Calculations on ordered CdSe0.8S0.2 (I-4, No. 82) (temperature: 300) with Boltzmann equation in r²SCAN yield a mean lattice thermal conductivity at 300 K by the Boltzmann equation in r2SCAN of 7.38 W/(m K), a lattice thermal conductivity in its worst direction at 300 K by the Boltzmann equation in r2SCAN of 6.29 W/(m K), a ratio of the best direction's lattice thermal conductivity to the worst's at 300 K by the Boltzmann equation in r2SCAN of 1.26 and a mean width of the phonons, as a share of their frequency, in r2SCAN at 300 K of 2.6 %.
Calculations on ordered Mg0.4Cd0.2Zn0.4S (I-4m2, No. 119) with HSE06 yield a theoretical least direct gap of 3.39 eV.
Calculations on Ta2SrSb2O9 (I4/mmm, No. 139) with G0W0@r²SCAN (with r²SCAN's spin-orbit coupling added) yield a theoretical least direct gap by G0W0 with spin-orbit coupling of 3.47 eV and a theoretical excess of the least direct gap over the band gap by G0W0 with spin-orbit coupling of 0.46 eV.
With r2SCAN, we obtain for Mn2SmO5 mullite a density of 6.28 g/cm³ and an energy above competing phases of -83 meV/atom. As measured, it has a density of 6.25 g/cm³ (X-ray).